Computed values

According to LDA, TiN/HfO2/SiO2 MOS structure (t_HfO2 = 1.4 nm, t_SiO2 = 1 nm) with 2 O-plane N and 2 second-plane B has a transistor threshold voltage VTH of -0.0320 V, a decimal logarithm of the gate-oxide leakage current density of -2.57 A/cm², a channel sheet density Ns of 9.74 10¹²/cm², a metal gate EWF of 4.18 eV and a work of separation of 6.39 J m⁻².